Simulation summary

crystal; symmetry; system; method; remark; result
Pt2Sn3; R-3c; (10-11) surface, 5.6 Å film; DFT-PBEsol; -; DOS within ~0.2 eV of E_F 0.452 states/eV per atom
cubic Zn2TiMg; Fm-3m, no. 225; -; DFT-PBEsol; -; E_f -0.11 eV per atom
HfWZn4; F-43m; neutral W vacancy, 24-atom cell, from the pure elements; DFT-PBEsol; -; energy of formation 1.37 eV
CaIr4Zn8; I4/mmm; Au substituting for Ir, 25% Au; DFT-r2SCAN; -; "cell length a 8.654 Å; unit cell dimension c 5.554 Å; mean dopant–neighbour distance over the 10 closest atoms 2.705 Å; per-atom volume change ΔV/V_0 2.149 %"
inverse Heusler CoMn2Ge; F-43m, no. 216; neutral Mn_Ge, supercell of 32 atoms; AM05; doubtful; "DOS within ~0.4 eV of E_F 0.814 states/eV per atom; spin polarization near E_F 56.98 %; cell spin magnetic moment 27.12 μ_B; highest spin moment of any atom 3.031 μ_B"
orthorhombic As2Se5; Fdd2, no. 43; Sb_Se (next to 1 As and 1 Se), 1/20 substitution; DFT (LDA); doubtful; computed largest E_g near the Fermi energy 0.574 eV
monoclinic AuFeLa3; C2/m, no. 12; (010) face, 5.7 Å thick film; r2SCAN+rVV10; doubtful: it includes the strain energy of another functional's geometry; γ_surf 1.03 J m⁻²
orthorhombic SnSr2; Pnma, no. 62; (001) face, 15.0 Å thick film; DFT-PBEsol; -; γ_surf 0.58 J m⁻²
tetragonal AuPd9Ta2; P4/mmm, no. 123; neutral V_Pd (site 1 of 4), supercell of 24 atoms; DFT-r2SCAN; -; "average displacement of first-nearest-neighbor atoms away from the defect site -0.010 Å; max. displacement of host atoms 0.024 Å"
monoclinic BiTeS; C2/m, no. 12; (001) face, 22.5 Å thick film; DFT-r2SCAN; doubtful: it includes the strain energy of another functional's geometry; γ_surf 0.20 J m⁻²
Bi2Te3-type In2Te3; -; P_In, 1/14 substitution; DFT-HSE06; doubtful: it includes the strain energy of another functional's geometry; energy of substitution 0.36 eV
monoclinic RuLa2CaO6; P2_1/c, no. 14; -; BEEF-vdW; -; highest spin moment of any atom 1.461 μ_B
rhombohedral Zn4Sc2YMg; R-3m, no. 166; La_Y, 25% La doping; rev-vdW-DF2; -; DOS within ~0.4 eV of E_F 0.658 states/eV per atom
trigonal Ti3ZrHf2N6; P3m1, no. 156; Ta_Hf (site 2 of 2), 1/8 substitution; optB88-vdW; doubtful: the average over energy may be far from the value at the Fermi level itself, and can even change the other way; DOS within ~0.4 eV of E_F 0.341 states/eV per atom
Ba2NiZn; R3m; (11-20) surface, 4.3 Å film; DFT-PBEsol; -; DOS within ~0.2 eV of E_F 0.540 states/eV per atom
La2SeS; P4/mmm; -; DFT-PBEsol; -; DOS within ~0.4 eV of E_F 0.571 states/eV per atom
monoclinic ordered Sn0.2Ge0.8; Cm, no. 8; Bi_Sn (site 1 of 2), 1/6 substitution; r2SCAN+D3(BJ); doubtful: it includes the strain energy of another functional's geometry; energy of substitution 1.12 eV
monoclinic Ti2Hf2GeSi7; C2, no. 5; As_Ge, 1/4 substitution; DFT-PBEsol; -; DOS within ~0.4 eV of E_F 0.320 states/eV per atom
triclinic V2Lu2SeO7; P1, no. 1; close dopant pair; CHGNet 0.3.0+D3(BJ) (machine-learned potential); -; binding energy E_b of the defect pair (negative for attraction) -1.593 eV
tetragonal In3PtSc4; P4/mmm, no. 123; (110) face, 11.4 Å thick film; r2SCAN+SOC; -; DOS within ~0.2 eV of E_F 0.655 states/eV per atom
monoclinic Sn3Ge4; Cm, no. 8; neutral V_Ge (site 2 of 8), supercell of 42 atoms; DFT-r2SCAN; -; "average displacement of first-nearest-neighbor atoms away from the defect site -0.432 Å; max. displacement of host atoms 0.700 Å"
rhombohedral ordered Ge0.125Si0.875; R-3m, no. 166; Sb_Si (next to 6 Si), 1/28 substitution; DFT-PBEsol; -; DOS within ~0.4 eV of E_F 0.454 states/eV per atom
Ba2Au; I4/mcm; neutral Au vacancy, 24-atom cell, Ba-rich; DFT-PBEsol; -; energy of formation 0.14 eV
orthorhombic AlTi3B4; Pmmm, no. 47; neutral V_Ti (12-fold site), vs. pure elements, 32 atoms/cell; DFT-r2SCAN; -; energy of formation 5.35 eV